Sn3GeO8 (space group Immm), uniaxial [010] strain of -0.75% by GGA-PBE -> calculated band-gap energy 0.71 eV
RuCo2PtAl4 (space group Cmmm), biaxially strained by -0.5% in the (001) plane by revPBE -> calculated band-gap energy 0.00 eV
rock-salt rubidium chloride by r²SCAN -> calculated band-gap energy 5.57 eV [experimental value: band gap 8.2 eV (NaCl type)]
14H-carborundum (space group P3m1) by PBE+D3(BJ) -> calculated band-gap energy 1.82 eV [experimental value: SiC (phase not stated): band gap 3.3 eV]
Rh2NiCu2Al5 (space group C2/m), uniaxial [010] strain of -1.6% by RPBE -> calculated band-gap energy 0.00 eV
Hg2STe (space group P4/mmm), at 3 GPa by AM05 -> calculated band-gap energy 0.00 eV
rock-salt AgCl (space group Fm-3m), +1.5% biaxial strain in the (110) plane by PBE+D3(BJ) -> calculated band-gap energy 0.73 eV [experimental value: unstrained AgCl (Fm-3m): band gap 3.2 eV (indirect)]
vanadium(IV) selenide (VSe2) (space group P-3m1) by PBE+D3(BJ) (remark: not the ground state) -> calculated band-gap energy 0.00 eV
CsY2CAs (space group P4mm), biaxially strained by +1% in the (001) plane by WC -> calculated band-gap energy 0.38 eV
Si3Ge2Sn (space group Imm2), -2.4% uniaxial strain along [100] by PBE0 (remark: doubtful: the step to a band edge, which was taken from another method's bands, may not hold here) -> calculated band-gap energy 1.41 eV
TaNb4N5 (space group R-3m), under 8 GPa by GGA-PBEsol -> calculated band-gap energy 0.00 eV
Co2HfSi2 (space group I4/mmm), +2.4% uniaxial strain along [001] by GGA-PBEsol -> calculated band-gap energy 0.00 eV